First-principles data

tetragonal Pt5SnP [P4/mmm], Ni_{Pt} (11-fold site), site fraction 1/20 by HSE06 → average DOS within approximately ±0.4 eV of the Fermi level 0.279 states/eV per atom
tetragonal BaCaGa [P4/nmm], (101)-oriented surface, film thickness 4.3 Å by MACE-MPA-0 (machine-learned potential) → surface energy γ 0.42 J/m2
orthorhombic VCr2 [Cmcm] by LDA (remark: doubtful: it includes the strain energy of another functional's geometry) → E_f -0.07 eV/atom
orthorhombic BaMg5Ga2 [Immm] by r²SCAN → lattice parameter a 4.516 Å, lattice parameter b 8.169 Å, c 10.86 Å
rhombohedral La2ZnCrO6 [R-3], (11-20)-oriented surface, film thickness 11.1 Å by GGA-PBEsol → maximum site-projected spin moment 2.086 Bohr magnetons
cubic AcSCl [F-43m], (110)-oriented surface, film thickness 17.2 Å by r²SCAN → valence band maximum below the vacuum level 5.17 eV
monoclinic ZrTiTe4 [P2/m], Sc_{Zr}, site fraction 1/4 by rVV10 → substitutional energy -0.44 eV
trigonal CuSbF6 (copper(I) hexafluoroantimonate) [P-31c], Cd_{Cu}, site fraction 1/6 by r2SCAN+D4 → average DOS within approximately ±0.4 eV of the Fermi level 0.158 states/eV per atom
Co2Cu2Al [R-3m], (10-11) surface, 4.4 Å film by HSE06 → calculated band-gap energy 0.00 eV
monoclinic TiS3 (titanium trisulfide) [P21/m], Zr_{Ti}, site fraction 1/8 by rev-vdW-DF2 → substitutional energy -0.83 eV
orthorhombic RhPtPdSn [Pmmm], neutral Pt_{Sn}, 32 atoms/cell by r2SCAN+SOC → average DOS within approximately ±0.4 eV of the Fermi level 0.877 states/eV per atom
rock-salt indium arsenide, Pb_{In}, site fraction 1/16 by MACE-MPA-0 (machine-learned potential) → substitutional energy 0.23 eV
tetragonal Y3Au2Ga [P4/mmm], (110)-oriented surface, film thickness 10.0 Å by HSE06 (remark: doubtful: it includes the strain energy of another functional's geometry) → surface energy γ 1.07 J/m2
Y6ScInN8 [P2/m], La substituting for Y (site 1 of 4), 1 in 12 by HISS → calculated largest gap near EF 1.992 eV, calculated E_LUMO − E_HOMO 1.992 eV
orthorhombic TiSnS2Se2 [Imm2], In_{Ti}, site fraction 1/6 by r²SCAN → lattice parameter a 7.220 Å, lattice parameter b 7.525 Å, c 10.63 Å, average distance from the impurity site to the 6 nearest atoms 2.698 Å, atomic volume change ΔΩ/Ω0 1.456 %
tetragonal Nb3MoRu2 [P4/mmm] by PET-OMat-S (machine-learned potential) → isotropic shear modulus μ (Hill approximation) 71.30 GPa, Young's modulus E in the Hill approximation 192.9 GPa, elastic stiffness coefficient c11 314.3 GPa, elastic stiffness coefficient c12 180.9 GPa, elastic stiffness coefficient c13 157.6 GPa, elastic stiffness coefficient c33 348.4 GPa
monoclinic Cu2GeTe3 (copper germanium telluride) [Cm], Nb_{Ge}, site fraction 1/5 by HSE06 (remark: doubtful: it includes the strain energy of another functional's geometry) → substitutional energy 0.30 eV
hexagonal Al3PAs2 [P63mc], (10-10)-oriented surface, film thickness 10.3 Å by r²SCAN → surface energy γ 0.80 J/m2
hexagonal Hf4GaC2Se [P-6m2] by GGA-PBEsol → average DOS within approximately ±0.4 eV of the Fermi level 0.248 states/eV per atom
cubic RbKNaSb [F-43m], neutral V_{K}, 32 atoms/cell by HSE06 (remark: doubtful: the k-mesh, or the interpolation on it, may be too coarse) → calculated largest gap near EF 1.064 eV
tetragonal La4Sn2O [I4/mmm], (100)-oriented surface, film thickness 12.1 Å by r²SCAN → average nearest-neighbour interatomic distance 2.872 Å, geometric slab thickness excluding atomic radii 10.34 Å, minimum nearest-neighbour distance 2.408 Å
V3S4 [C2/m] by LDA → net magnetization 0.27 Bohr magnetons per atom
orthorhombic silicon diphosphide [Pnma], two-dimensional (2D) nanosheet, 2-layer-thick film by HSE06+D3(BJ) → electron band mass 0.25 m_e
monoclinic Cd3Zn4S7 [Cm], neutral V_{Cd} (site 1 of 3), 28-atom supercell, referenced to the pure elements by PET-OMat-S (machine-learned potential) → formation energy E_f 3.79 eV